DFT results

Calculations on ordered BaScAgSe0.5S2.5 (Cm) with r²SCAN yield an average of the 6 shortest interatomic distances from the Sc site of 2.681 angstrom. With r²SCAN, we obtain for Sc2HfO5 (C2/c) an average of the 6 shortest interatomic distances from the Sc site of 2.142 angstrom.